When a 10 µm thick 3C-GaN layer doped at 7 × 10¹⁵ cm⁻³ is calculated with PBE electron-phonon scattering with PBE bands corrected to HSE06, in an energy-diffusion equation, the electron drift velocity vn at electrical breakdown is 1.10 10⁷ cm/s. When a 0.5 µm, 1×10¹⁵ cm⁻³ doped In₄AsP₃ layer is calculated with PBE phonon scattering with HSE06-matched bands in an energy-diffusion equation, the electron drift velocity vn at electrical breakdown is 0.504 10⁷ cm/s.